Simulation summary

When rock-salt ScSe in Fm-3m is calculated with phonons alone in PBEsol, at 300 K, the mean free path of electrons at 300 K is 2.4 nm. We ran r2SCAN+rVV10 on a Cl6CsGeRb(110) slab in F-43m and found that its surface energy is 0.22 J/m2. When NaBa2SrTi2Ta2O12 in P-4m2 is calculated with DFT-r2SCAN, the spin polarisation of the current, negative for the minority spin is 0.00 %, the lowest plasma frequency of any direction is 2.52 eV, the highest plasma frequency of any direction is 2.54 eV, the resistivity times mean free path is 30.3 10⁻¹⁶ Ω m², the resistivity times mean free path, along the best axis is 30.2 10⁻¹⁶ Ω m² and the resistivity times mean free path, along the worst axis is 30.4 10⁻¹⁶ Ω m². When cristobalite-like BO4P is calculated with DFT-HSE06, the theoretical band gap is 9.48 eV.